First-principles data

Compound	Symmetry	System	Method	Remark	Result
zinc blende Al0.75Sc0.25N:P with P on 4.17% of anion sites	-	stress-free, one quasi-random Al36Sc12P2N46 cell	r2SCAN+rVV10	not checked against measurements	unit-cell edge length a 4.533 angstrom
Q³ α-cristobalite SiO2(101) surface (4.9 SiOH nm⁻²)	-	band of the Hf-O stretch of OH bonded to Hf (mixed with the motion of the slab's own bonds; Hf-O stretch of O bonded to Hf and Si; 2 modes per cell) at the reacting site after the step O-Hf(C5H5)2Cl* + H2O → O-Hf(C5H5)2(OH)* + HCl (earlier: HfCp2Cl2 binds at O-H and loses Cl as HCl), 1.6 nm² cell	r2SCAN+rVV10	the product may have lower forms	mean bond length ⟨r⟩ of the stretching bonds 2.007 angstrom; k_∥ (Cartesian, interatomic, along the bond) 14.7 eV/Å²
exit-channel complex of the gas-phase protolysis PtF6 + (CH3)3CNH2 ⟶ Pt((CH3)3CNH)F5 + HF	-	triplet	r2SCAN-D4//ωB97X-D3(BJ)	not checked against measurements; strong spin-orbit coupling is left out	relative enthalpy ΔH at 298 K (isolated reactants taken as zero) -246.4 kJ mol⁻¹
the reaction Ir(C2H4)2(Cp)* + H* → Ir(C2H4)2* + CpH* on Ir(211)	-	-	r2SCAN+rVV10//rev-vdW-DF2	this method puts whole depositions too far uphill; an adsorbate's ring lies on the surface, and has nearly left its metal	energy change of the surface reaction, each species adsorbed on its own -0.47 eV
the reaction Ta(Cp)* → Ta(cyclo[CCHCHCHCH])* + H* on Si-terminated TaSi2(10-12) precovered with 11.8 Si per nm²	-	1.53 nm² cell	r2SCAN+rVV10//rev-vdW-DF2	this method puts whole depositions too far uphill	energy change of the surface reaction, each species adsorbed on its own 0.13 eV
nitrogen incorporated in place of oxygen in an amorphous Ga-Zn-O network (Ga-to-Zn ratio of 1 to 2)	-	Fermi level at the conduction band minimum, against ½N2 and ½O2	HSE06 hybrid DFT	a learned potential made the glass; not checked against measurements, and a related check on crystals missed	SD of E_form over sites (charge state +1) 0.49 eV; SD of E_form over sites (charge state -1) 0.33 eV
the reaction SiH2I2* → SiHI2* + H* on Ru/Si-terminated CsCl-type RuSi(110) precovered with 12.3 O per nm²	-	0.97 nm² cell	RPBE//rev-vdW-DF2	the surface itself rearranges; the layer rearranges into a lower form than its reference; it may split as it lands; the layer has a lower arrangement that the search missed; counts from the reactant's rearranged layer; the search may have missed a lower arrangement of the layer; may include a further rebuilding of the surface; the reactant is unbound in this method, so this means little	activation barrier relative to the adsorbed reactant 1.30 eV
zinc-blende InP	F-43m	Mg on In's site next to interstitial H, charge 0, C3v symmetry, local vibrational mode: the 2nd highest of 8, shared by the defect's H and Mg, 2-fold degenerate	HSE06 at r2SCAN's lattice	the cell may be too small	harmonic wavenumber for a supercell of 64 lattice sites with single-k-point sampling 431 cm⁻¹